DFT results

With r²SCAN shifted to the HSE06 gap, we obtain for Na3Mg2OsO6 (C2/m) a refractive index at 589 nm (perpendicular to the ab plane) of 1.92, a refractive index at 589 nm (along a) of 2.04 and a refractive index at 589 nm (along b) of 2.08.
Calculations on CoO5PaSr (C2/c) with r²SCAN+U shifted to the HSE06 gap yield a refractive index at 589 nm (at 30° from c) of 2.00, a refractive index at 589 nm (along b) of 2.08 and a refractive index at 589 nm (at 52° from a) of 2.09.
Calculations on FeInO3 (R-3) with r²SCAN+U shifted to the HSE06 gap yield a refractive index at 589 nm (across c) of 2.23 and a refractive index at 589 nm (along c) of 2.17.
Calculations on C7H9ClO3 (P21) with r²SCAN+rVV10 shifted to the HSE06 gap yield a refractive index at 589 nm (along b) of 1.65, a refractive index at 589 nm (at 31° from a) of 1.66 and a refractive index at 589 nm (at 27° from c) of 1.80.
With r²SCAN+rVV10 shifted to the HSE06 gap, we obtain for PS4Sc (P21/c) a refractive index at 589 nm (perpendicular to the bc plane) of 2.42, a refractive index at 589 nm (along b) of 2.53 and a refractive index at 589 nm (along c) of 2.67.
With r²SCAN+rVV10 shifted to the HSE06 gap, we obtain for Cl6KLaSr (P-31c) a refractive index at 589 nm (across c) of 1.64 and a refractive index at 589 nm (along c) of 1.61.
With r²SCAN+U shifted to the HSE06 gap, we obtain for TiVO3 (P1) a refractive index at 589 nm (at 21° from b) of 2.65, a refractive index at 589 nm (at 22° from a) of 2.61 and a refractive index at 589 nm (at 8° from c) of 2.67.
Calculations on Cs2Se5Si2 (C2/c) with r²SCAN+rVV10 shifted to the HSE06 gap yield a refractive index at 589 nm (at 34° from a) of 2.20, a refractive index at 589 nm (along b) of 2.21 and a refractive index at 589 nm (at 51° from c) of 2.22.